{"formula": "N_O with added H near the a-HfO2/a-In3GaZn2O8 interface", "case": "6.4 Å into the amorphous In3GaZn2O8 from interface 1", "xc": "DFT-r2SCAN", "remark": "one site in one model; the passivant doesn't stay bonded at the defect; this method missed its lab check", "d(O-H), q = +4 [Å]": 0.972, "harmonic O-H stretch frequency at charge +4 [1/cm]": 3639, "anharmonic O-H stretch vibration wavenumber, q = +4 [1/cm]": 3438, "harmonic O-D stretch wavenumber at charge state +4 [1/cm]": 2649, "anharmonic O–D stretching-mode wavenumber (q = +4) [1/cm]": 2543}
{"formula": "atomic Rh adsorbed on Rh(211)", "xc": "optB88-vdW//rev-vdW-DF2", "remark": "the same calculation in rev-vdW-DF2 missed its lab check", "formation energy with solid elemental Rh as reference [eV]": 0.38}
{"formula": "an isolated pair of neutral Sr and Hg atoms", "case": "lowest electronic state found, relative to the separate atoms", "xc": "scalar-relativistic LDA", "remark": "not checked against measurements", "potential energy of interaction with the atoms 1.4 Å apart [eV]": 49.72, "potential energy of interaction with the atoms 1.5 Å apart [eV]": 34.21, "potential energy of interaction with the atoms 1.6 Å apart [eV]": 23.89, "potential energy of interaction with the atoms 1.8 Å apart [eV]": 12.03, "potential energy of interaction with the atoms 2 Å apart [eV]": 6.219, "potential energy of interaction with the atoms 2.2 Å apart [eV]": 3.303}
{"formula": "the gas-phase ion-pair formation e⁻ + MoCp2Br → MoCp2⁺ + Br⁻ + e⁻", "xc": "r2SCAN-D4//ωB97X-D3(BJ)", "remark": "not checked against measurements", "Eth (thermochemical, 0 K) [eV]": 5.54}
{"formula": "the reactant complex of the gas-phase protolysis ScCl3 + CH3CH(CH3)OH → Sc(CH3CH(CH3)O)Cl2 + HCl", "case": "singlet", "xc": "ωB97X-D3(BJ)", "scissile Sc–Cl bond distance [Å]": 2.30, "Mayer bond order of the Sc–Cl bond broken in the reaction": 1.01, "scissile H–O bond distance [Å]": 0.97, "Mayer bond order of the H–O bond broken in the reaction": 0.94, "Sc–O distance (bond formed in the reaction) [Å]": 2.13, "Mayer bond order of the new Sc–O bond made by the reaction": 0.35}
{"formula": "MgAg2In", "sg": "Fm-3m", "case": "r2SCAN structure", "xc": "r2SCAN + SOC + Boltzmann transport with a constant mean free path", "remark": "the same calculation in r2SCAN missed its lab check; the lattice has imaginary phonons at 295 K in one or more functionals", "effective carrier density derived from the magnitude of the averaged Hall coefficient at 295 K [×10²² cm⁻³]": 2.64, "carrier Hall mobility normalised to a mean free path of 1 nm at 295 K [cm²/(V s)]": 1.94}
{"formula": "low-density a-InGaZnO4 model with ρ = 5.53 g·cm⁻³", "case": "Zn atom (bonded to 4 O and 1 H; to 4 O without the defect; 2.06 Å from the defect) at interstitial H (charge -1; as H on metal; nearest metals Zn at 1.7 Å, Zn at 1.9 Å, Zn at 2.1 Å, Ga at 2.7 Å and Zn at 2.7 Å)", "xc": "LAK on r2SCAN geometries", "remark": "such values missed their lab check; a learned potential made the glass; usually not the lowest form at this charge; the sign means little, as η is near 1", "⁶⁷Zn NMR quadrupolar coupling parameter C_Q [MHz]": -16.6}
{"formula": "H* + Ta(CH3)3Cl2* → HCl* + Ta(CH3)3Cl* on Si-terminated TaSi2(10-12)", "xc": "rev-vdW-DF2", "Ta–Cl distance in the transition state, breaking bond [Å]": 2.95, "r(Cl···H) of the newly forming bond in the transition structure [Å]": 1.46, "TS imaginary mode frequency with a frozen slab (absolute value) [1/cm]": 105, "q_Bader(ads) at the TS [e]": -0.74, "zero-point energy correction to the forward activation energy [eV]": -0.07}
{"formula": "OZn", "case": "lanthanum substituting for zinc, charge +1, no free-carrier scattering, averaged over directions", "xc": "PBEsol (partly with r2SCAN force constants) + T-matrix and Boltzmann transport", "remark": "the same calculation in r2SCAN missed its lab check on dopants that give free carriers; the defect's scattering is probably a little low", "defect concentration at which κ_latt(300 K) is 10% below its defect-free value [cm⁻³]": 5.3e+18, "defect concentration at which κ_latt(300 K) is 50% below its defect-free value [cm⁻³]": 1.3e+20}
{"formula": "MgO", "case": "tin substituting for magnesium, neutral, 1e20 defects/cm³", "xc": "HSE06 (partly with r2SCAN force constants) + T-matrix and Boltzmann transport", "remark": "the same calculation in r2SCAN missed its lab check", "lattice thermal conductivity at 300 K with a boundary scattering length of 20 nm [W m⁻¹ K⁻¹]": 15.4, "lattice thermal conductivity at 300 K with a boundary scattering length of 100 nm [W m⁻¹ K⁻¹]": 22.5, "lattice thermal conductivity at 300 K with a boundary scattering length of 1000 nm [W m⁻¹ K⁻¹]": 29.0}
{"formula": "CN adsorbed on Ir(111) precovered with 3.9 C per nm²", "case": "1.03 nm² cell", "xc": "optB88-vdW//rev-vdW-DF2", "remark": "the same calculation in rev-vdW-DF2 missed its lab check on clean surfaces; the search may have missed a lower arrangement of the layer", "ΔE_form with CH4, NH3 and H2 gases as the energy reference [eV]": 2.59, "ΔE_ads relative to the clean surface (positive = weaker adsorption) [eV]": 0.25}
{"formula": "amorphous indium gallium zinc oxide with an atomic ratio of In:Ga:Zn = 5:1:3", "case": "In atom (with a share of the trapped electrons; neighbours O at 2.22, 2.22, 2.24 and 2.24 Å; nearest metal In at 2.75 Å; 3.97 Å from the defect) at interstitial H (charge -1; as a hydroxyl; nearest metals Zn at 2.6 Å, In at 2.6 Å, Zn at 3.0 Å, In at 3.0 Å and In at 3.2 Å)", "xc": "DFT-r2SCAN", "remark": "not checked against measurements; a learned potential made the glass; it may ionize in a larger cell; metals trap two of the electrons, and in HSE06 such forms are almost never as stable as charge +1; includes a lasting rearrangement of the glass; without the cell's charged background, about 0.2 eV higher per unit of positive charge; with the core hole its sign may differ", "In 1s binding energy shift in the initial-state approximation, relative to the In mean in the pristine film [eV]": 0.38, "In 1s binding energy shift in the initial-state approximation, relative to the same atom without the defect [eV]": 0.19}